Calculated properties

## HfTiTe4 [P2/m]
rev-vdW-DF2 results
V/N: 28 Å^3/atom

## KDyO2 [R-3m]
PBEsol results
V/N: 16 Å^3/atom

## Au2MnRhS4 [P2], 1:1 superlattice
MACE-MPA-0 (machine-learned potential) results
V/N: 19 Å^3/atom

## CaLaCu2Si2Ge2 [Cm], 2:2 superlattice
HSE06 results
V/N: 19 Å^3/atom

## Zr3Ti3CN2 [P31m], 1:1 superlattice
HSE06 results
remark: doubtful
V/N: 14 Å^3/atom

## RhAl2Cu2 [P4/m], 1:1 superlattice
r2SCAN results
V/N: 13 Å^3/atom

## HfZrTiRuN4 [P2/m], 1:1 superlattice
r2SCAN results
V/N: 11 Å^3/atom

## CuPtAl3 [P2/m], 1:1 superlattice
HISS results
V/N: 15 Å^3/atom

## CdNiSn2N4 [I-4], 1:1 superlattice
LAK results
V/N: 15 Å^3/atom

## Y2PdPb [P2_1/m]
PET-OMAD-S (machine-learned potential) results
V/N: 25 Å^3/atom

## Ti2AlO [P6_3/mmc]
SevenNet-0 (machine-learned potential) results
V/N: 13 Å^3/atom

## Ir3PtCoNi [Pc], 2 + 2 superlattice
PBEsol results
V/N: 13 Å^3/atom